* epsilon-dititanium nitride, uniaxially strained by +1.5% along [110], zero transverse strain: SCAN average DOS within approximately ±0.2 eV of the Fermi level 0.469 states/eV per atom
* Pb2MnTeO6 (space group Fm-3m): PET-OMat-S (machine-learned potential) (remark: not the ground state) atomic volume 13.8 A^3/atom
* VHfCa2Sb4 (space group P2/m, #10): DFT-r2SCAN atomic volume 27.0 A^3/atom
* PbBa2SiSe6 (space group C2, #5): DFT-r2SCAN atomic volume 31.7 A^3/atom
* HfGeS2 (space group R-3m): rev-vdW-DF2 ΔHf -1.14 eV atom⁻¹
* Pb2CdS3 (space group Immm), +4.5% biaxial strain in the (001) plane: DFT-HSE06 atomic volume 25.9 A^3/atom
* Mg2SnRb2Te4 (space group C2/m, #12): PET-OMat-S (machine-learned potential) K0 18 GPa
* Cu2Pt3 (space group P-3m1, #164): DFT-r2SCAN softest optical mode frequency at q = 0 (negative if unstable) 34.76 1/cm
* InCd2NaSe2S2 (space group Fmm2, #42): DFT-r2SCAN ΔHf -0.91 eV atom⁻¹
* Sn4S2SeTe (space group P4mm, #99), lattice parameters set to Pb4S2SeTe values: DFT (LDA) calculated energy band gap 0.00 eV
* bismuth sulphide (Bi2S3) (space group C2/c, #15): M06-SX calculated energy band gap 1.81 eV [experiment: Bi2S3 (phase not stated): band gap = 1.3 eV (direct, approximate)]
* Pb2CaI6 (space group C2/m, #12): DFT (LDA) calculated energy band gap 2.31 eV